Compound & System & Method & Remark & Result \\
\hline
OH-terminated m-HfO₂(1̄11) (terminal OH: 2.3 nm⁻², bridging OH: 2.3 nm⁻²) & F atom (bonded to Mo; F-Mo 1.83 Å; one of 2 alike) of intact adsorbed MoF6, θ = 0.76 nm⁻² & r2SCAN ΔSCF on r2SCAN+rVV10 geometries & not checked against measurements; partly dissociated, with a bond stretched by over 18% & F 1s core-level shift (CLS) from the line of F bound to Mo in gas-phase MoF₆ -3.09 eV; initial-state F 1s chemical shift referenced to Mo-bonded F in the free MoF₆ molecule -1.51 eV; screening contribution to the F 1s binding energy shift with respect to F bound to Mo in gaseous MoF₆ -1.58 eV \\
Mo(110) surface carrying 10.7 adsorbed chlorine atoms per nm², with no termination before adsorption & 0.84 nm² slab cell & r2SCAN+rVV10 & from a provisional projection & avg. ICOHP (Mo–Mo back bonds, intact), before modification, surface Mo binding 2 added Cl -2.27 eV; back-bond strength as mean ICOHP after modification, intact Mo–Mo bonds of surface Mo bonded to 2 added Cl -2.05 eV \\
the gas-phase dissociative electron attachment e⁻ + SnCp(OH) → SnCp⁻ (rearranged) + OH & - & B2GP-PLYP-D3(BJ)//ωB97X-D3(BJ) & not checked against measurements & 0 K thermochemical limit for the reaction 3.23 eV \\
clean Si(001)-(2×1) & reaction GeH4(g) → GeH3* + H* (dissociative adsorption) at neighbouring atoms of two dimers in one row (bare Ge and bare Ge), in-plane supercell area 2.36 nm² & transition-state theory on HSE06-D3(BJ)//r2SCAN+rVV10 & r2SCAN+rVV10 missed its lab check on barriers; a state with two lone dangling bonds may have a lower, spin-polarized form & log10 of the number of barrier crossings per second per free site from the gas at 1 Torr, 400 °C 1.5; log10 of the number of barrier crossings per second per free site from the gas at 1 Torr, 600 °C 1.9; log10 of the number of barrier crossings per second per free site from the gas at 1 Torr, 800 °C 2.1; log10 of the number of barrier crossings per second per free site from the gas at 1 Torr, 1000 °C 2.4; log10(k/s⁻¹) from the adsorbed state at 400 °C 7.3; log10(k/s⁻¹) from the adsorbed state at 600 °C 8.3 \\
reduced-density amorphous InGaZnO₄ (ρ = 5.24 g cm⁻³) & O atom (bonded to 3 In at 2.03 to 2.09 Å), quenched sample no. 6, free of defects & r2SCAN meta-GGA & such values missed their lab check; a learned potential made the glass & C_Q(¹⁷O) 5.70 MHz; asymmetry parameter η of the electric field gradient tensor 0.45 \\
alpha-quartz silicon(IV) oxide & C-C pair (CO–CSi), charge -1, spin 1/2, about C1 symmetry, nucleus: O with 2 Si at 1.58 to 1.65 Å, 2.66 Å from the atom with the most spin & HSE06 hybrid DFT & this charge is never the stable one & p-orbital spin population in the atom's PAW sphere 0.010 electrons \\
acetone adsorbed on bare α-Al2O3(0001) & molecularly adsorbed at 0.73 per nm² & r2SCAN+rVV10 & - & shortest O-Al bond length between adsorbate and surface 1.87 Å; largest C-O bond length change upon adsorption 0.029 Å; largest C-C bond length change upon adsorption -0.029 Å \\
baddeleyite (zirconium(IV) oxide) & C-Cl pair (CO–ClO), charge state -1, at two O sites coordinated by 4 Zr at 2.15–2.27 Å and 3 Zr at 2.05–2.16 Å, respectively & r2SCAN meta-GGA & - & q_Bader(O) for one atom 3.1 Å from the defect center (lower of 2 distinct values at this distance) -1.36 e; Bader charge on a single O atom at 3.1 Å from the defect centre, the higher of 2 distinct values there -1.30 e; net Bader charge of one oxygen atom located 3.2 Å from the centre of the defect -1.31 e; net Bader charge of one oxygen atom located 3.3 Å from the centre of the defect -1.35 e; net Bader charge of one zirconium atom located 3.4 Å from the centre of the defect 2.57 e; net Bader charge of one oxygen atom located 3.9 Å from the centre of the defect -1.34 e \\
β-Si3N4(0001) with 6.0 NH2 and 6.0 NH per nm² & band of the Si-N stretch of NH2 bonded to Si (mixed with the motion of the slab's own bonds; 2 modes per cell) at the reacting site after the step N-H* + MoCl5 → N-MoCl4* + HCl, 1.5 nm² cell & rev-vdW-DF2 & not checked against measurements; the product may have lower forms & IR intensity per cell from the dynamic dipole normal to the surface 16 km/mol \\
reaction Ru(Cp)* → Ru(cyclo[CCHCHCHCH])* + H* on Ru(0001) precovered with 3.9 N per nm² & slab cell with a surface area of 1.02 nm² & r2SCAN+rVV10//rev-vdW-DF2 & this method puts whole depositions too far uphill; the layer rearranges into a higher form than its reference, and a lower one may exist; the search may have missed a lower arrangement of the layer & ΔEr (each adsorbed species calculated separately) 0.68 eV \\
a single Cu adatom on one layer of pseudomorphic Pt on W(110) & - & r2SCAN+rVV10 & the added element's arrangement is assumed & minimum adatom–Pt distance in the ground-state adsorption geometry 2.47 Å; vertical distance above the outermost atom of the clean surface, at the minimum-energy site 1.78 Å; net atomic charge from Bader analysis at the most stable site 0.21 e; abs(μ_spin) on the adatom (Hirshfeld, lowest site) 0.00 Bohr magnetons \\
perovskite polymorph of CaTiO₃ & (001) film at +2% biaxial strain, space group Pmn21 & DD-PBE0 on r2SCAN+rVV10 geometries & not checked against measurements & calculated bandgap 4.23 eV \\